Compound, Symmetry, Theory, Remark, Result, measured
orthorhombic InAlP2, "Pmn21, no. 31", r2SCAN, -, E_f -0.55 eV per atom, -
orthorhombic SrCa2Al2N4, "Pnna, no. 52", r2SCAN, -, G-modulus 55 GPa; modulus of elasticity 140 GPa, -
YZr3N5, Cm, r2SCAN, -, volume 13.9 Å3/atom, -
triclinic Cu8HgCd15In7BS32, "P1, no. 1", HSE06, -, crystal density 4.75 g/cc; E_hull (compound itself excluded from the hull) 28 meV per atom, -
orthorhombic KLi3Ba2Y2ZrO9, "C2221, no. 20", r2SCAN, -, net magnetization 0.00 μB/atom, -
Ac5AgS4, P4/mmm, r²SCAN+rVV10, -, net magnetization 0.00 μB/atom, -
tetragonal W4Mo, "I4/m, no. 87", r2SCAN, -, G-modulus 153 GPa; modulus of elasticity 395 GPa, -
MgGaAlTe4, I-4, r2SCAN, -, E_f -0.66 eV per atom, -
wurtzite GaAs (21-30), -, r2SCAN, -, surface formation energy 0.64 J/m², "GaAs (zinc-blende, F-43m): surface energy = 0.86 J/m² ((110) face)"
orthorhombic Rb2C2O4, "Pbam, no. 55", r2SCAN, -, E_f -1.66 eV per atom, -
tetragonal BaPr2NiO5, "P4/mbm, no. 127", HSE06, 4f levels left out, calculated electronic band gap 4.14 eV, -
monoclinic InAl4N5 (100), "P21, no. 4", r2SCAN, -, surface formation energy 2.14 J/m², -
YMnWO6, Pna21, r2SCAN, -, OER overpotential 0.76 V; reaction free energy of the OH* → O* step 1.99 eV; ΔG(*OH) 1.00 eV; absolute deviation of the OH* → O* reaction free energy from 1.6 eV 0.39 eV, -
ε-Bi2O3, "Pccn, no. 56", HSE06, -, calculated minimum direct energy gap 3.26 eV, "Bi2O3 (β, tetragonal, P-421c): band gap = 2.58 eV"
Sc2TeS2, Fddd, r2SCAN, -, bulk modulus B_0 57 GPa, -
Co8OsO4(SO4)7, Pm, HSE06, -, crystal density 4.17 g/cc; E_hull (compound itself excluded from the hull) 29 meV per atom, -